Simulation summary

| crystal | space group | case | theory | remark | electron affinity χ [eV] |
|---|---|---|---|---|---|
| cubic FeLiCs₂Cl₆(110) | Fm3̄m, cubic | 7.1 Å thick film | HSE12s | not the ground state | 4.21 |
| trigonal Sr₃SSe₂(112̄0) | P3̄m1, trigonal | 6.5 Å thick film | DFT (r2SCAN) | - | 2.27 |
| ScNaK₂F₆ | - | (100)-oriented slab, thickness of about 12 Å, with substitution of the outermost F by Cl | hybrid DFT (HSE06) | - | 2.62 |
| CsHgFCl2 | P21/m | (010) surface, 4.5 Å film | DFT (PBEsol) | doubtful: the cells may differ in a second way, such as a distortion that only some of them made, so their differences needn't come from the stated change | 2.95 |
| Ag2InGaSe2Te2 | C2 | (100) surface, 15.6 Å film | r2SCAN+D4 | - | 5.02 |
| monoclinic HfSeTe | Cm, monoclinic | two-dimensional structure, 2-layer slab | HSE06+D3(BJ) | doubtful: this k-mesh is coarse for a metal | 4.71 |
| tetragonal Zn₂CdO₃(100) | I4̄m2, tetragonal | 9.9 Å thick film | DFT (r2SCAN) | - | 4.87 |
| RbAuSeS2 | C2/c | (010) surface, 12.4 Å film | hybrid DFT (HSE06) | - | 2.34 |